compound & case & method & remark & result \\
\hline
pristine rutile SnO2(110) & surface Sn atom (bonded to 5 O, and to Cl of the adsorbate; 1.3 Å below the adsorbate-free surface's top heavy atom) beside the adsorbed product of the step HfCl4 → HfCl3* + Cl*, θ = 0.78 nm⁻² & HSE06 ΔSCF on r²SCAN+rVV10 geometries & its lab check passed, but had no case like this; the product may have lower forms & core-level Sn 3d5/2 binding-energy shift (relative to the substrate's own line) 0.20 eV \\
α-quartz SiO2(0001) surface at a geminal hydroxyl coverage of 9.7 nm⁻² & Sn atom (in C8H26N4Sn; bonded to 4 N, and to O of the surface) of reacted Sn(NMe2)4 (turned into C8H26N4Sn (with H2 from the slab, on O)), θ = 0.70 nm⁻² & r²SCAN ΔSCF on r²SCAN+rVV10 geometries & not checked against measurements; other products may be lower & core-level Sn 3d5/2 binding-energy shift (relative to Sn bonded to 4 N in gaseous Sn(NMe2)4) 1.50 eV; initial-state part of the Sn 3d5/2 shift (relative to Sn bonded to 4 N in gaseous Sn(NMe2)4) 2.09 eV; final-state (screening) part of the Sn 3d5/2 shift (relative to Sn bonded to 4 N in gaseous Sn(NMe2)4) -0.59 eV \\
bare TiN(100) & Sn atom (in C6H18N3Sn; bonded to 3 N, and to Ti of the surface) of reacted Sn(NMe2)4 (split into C6H18N3Sn (on Ti) and C2H6N (on Ti)), coverage 0.86 per nm² & r²SCAN ΔSCF on r²SCAN+rVV10 geometries & not checked against measurements; other products may be lower & core-level Sn 3d5/2 binding-energy shift (relative to Sn bonded to 4 N in gaseous Sn(NMe2)4, after adding the adsorbate-free surface's work function) -2.48 eV; initial-state part of the Sn 3d5/2 shift (relative to Sn bonded to 4 N in gaseous Sn(NMe2)4, after adding the adsorbate-free surface's work function) -0.51 eV; final-state (screening) part of the Sn 3d5/2 shift (relative to Sn bonded to 4 N in gaseous Sn(NMe2)4, after adding the adsorbate-free surface's work function) -1.97 eV \\
gaseous tin tetraiodide (SnI4) & Sn atom (bonded to 4 I), one molecule in free space & r²SCAN ΔSCF on r²SCAN+rVV10 geometries & - & core-level Sn 3d5/2 binding-energy shift (relative to Sn bonded to 4 C in gaseous SnMe4) 2.60 eV; initial-state part of the Sn 3d5/2 shift (relative to Sn bonded to 4 C in gaseous SnMe4) 3.26 eV; final-state (screening) part of the Sn 3d5/2 shift (relative to Sn bonded to 4 C in gaseous SnMe4) -0.66 eV \\
gaseous bis(acetylacetonato)tin (Sn(acac)2) & Sn atom (bonded to 4 O), one molecule in free space & HSE06 ΔSCF on r²SCAN+rVV10 geometries & - & core-level Sn 3d5/2 binding-energy shift (relative to Sn bonded to 4 C in gaseous SnMe4) 0.74 eV \\
amorphous Al2O3 with a surface OH density of 7.2 nm⁻² & Sn atom (bonded to 4 Cl, and to O of the surface) of intact adsorbed SnCl4, θ = 0.90 nm⁻² & HSE06 ΔSCF on r²SCAN+rVV10 geometries & not checked against measurements; one small patch, and a learned potential made the glass; the surface is metastable, as it has a lower form & core-level Sn 3d5/2 binding-energy shift (relative to Sn bonded to 4 Cl in gaseous SnCl4) -2.33 eV \\
uncovered (111) face of copper & Sn atom (bonded to 3 Cu of the surface) of reacted SnI4 (split into I2Sn (on Cu) and 2 × I (on Cu)), θ = 1.14 nm⁻² & PBEsol ΔSCF on r²SCAN+rVV10 geometries & not checked against measurements; other products may be lower & core-level Sn 3d5/2 binding-energy shift (relative to Sn bonded to 4 I in gaseous SnI4, after adding the adsorbate-free surface's work function) -3.15 eV \\
Si(100)-(2×1):H with H–Si–Si–H dimers & Sn atom (in Cl3Sn; bonded to 3 Cl, and to Si of the surface) of reacted SnCl4 (split into Cl3Sn (on Si) and Cl (on Si)), θ = 0.85 nm⁻² & PBEsol ΔSCF on r²SCAN+rVV10 geometries & not checked against measurements; other products may be lower & core-level Sn 3d5/2 binding-energy shift (relative to Sn bonded to 4 Cl in gaseous SnCl4) -3.39 eV \\